Simulation summary

According to DFT-r2SCAN, intermetallic Ca₂Pd₃Ag in P6₃/mmc, hexagonal has an interband ε2 (0.5 eV) of 47, an interband ε2 (0.75 eV) of 50, an interband ε2 (1 eV) of 34, an interband ε2 (1.25 eV) of 24, an interband ε2 (1.5 eV) of 20 and an interband ε2 (2 eV) of 14. At the DFT-r2SCAN level, Rh₂HfGe (rhodium hafnium germanide) in I4/mmm, tetragonal shows an interband ε2 (3 eV) of 22 and an interband ε2 (5 eV) of 15. At the DFT-r2SCAN level, intermetallic Mg₂Cu₃Ga₄ in Fmmm, orthorhombic shows an interband ε2 (3 eV) of 14 and an interband ε2 (5 eV) of 4.6. At the DFT-r2SCAN level, intermetallic Y₄IrIn₃ in P4/mmm, tetragonal shows an interband ε2 (3 eV) of 12 and an interband ε2 (5 eV) of 8.3. According to DFT-r2SCAN, Au3Cd in I4/mmm has an interband ε2 (0.5 eV) of 153, an interband ε2 (0.75 eV) of 52, an interband ε2 (1 eV) of 20, an interband ε2 (1.25 eV) of 9.4, an interband ε2 (1.5 eV) of 5.1 and an interband ε2 (2 eV) of 4.4. At the DFT-r2SCAN level, Y3Cu3Al8 in Immm shows an interband ε2 (0.5 eV) of 44, an interband ε2 (0.75 eV) of 38, an interband ε2 (1 eV) of 34, an interband ε2 (1.25 eV) of 31, an interband ε2 (1.5 eV) of 27 and an interband ε2 (2 eV) of 28. According to DFT-r2SCAN, intermetallic Ni₉Zn₂Ga in P4/mmm, tetragonal has an interband ε2 (3 eV) of 8.9 and an interband ε2 (5 eV) of 7.2. According to DFT-r2SCAN, Ni₂SeS in Cmm2, orthorhombic has an interband ε2 (3 eV) of 4.3 and an interband ε2 (5 eV) of 3.5. At the DFT-r2SCAN level, Ta₄Ir₂N (tantalum iridium nitride) in Fd-3m, cubic shows an interband ε2 (0.5 eV) of 99, an interband ε2 (0.75 eV) of 55, an interband ε2 (1 eV) of 65, an interband ε2 (1.25 eV) of 47, an interband ε2 (1.5 eV) of 31 and an interband ε2 (2 eV) of 19. At the DFT-r2SCAN level, NiGaGe (nickel gallium germanide) in R-3m, rhombohedral shows an interband ε2 (0.5 eV) of 65, an interband ε2 (0.75 eV) of 25, an interband ε2 (1 eV) of 14, an interband ε2 (1.25 eV) of 11, an interband ε2 (1.5 eV) of 10 and an interband ε2 (2 eV) of 11. At the DFT-r2SCAN level, intermetallic Ca₂Ni₂In in Immm, orthorhombic shows an interband ε2 (3 eV) of 8.9 and an interband ε2 (5 eV) of 3.2. According to DFT-r2SCAN, intermetallic Ir₄Zn₅Ga in C2/m, monoclinic has an interband ε2 (0.5 eV) of 61, an interband ε2 (0.75 eV) of 47, an interband ε2 (1 eV) of 36, an interband ε2 (1.25 eV) of 32, an interband ε2 (1.5 eV) of 29 and an interband ε2 (2 eV) of 21.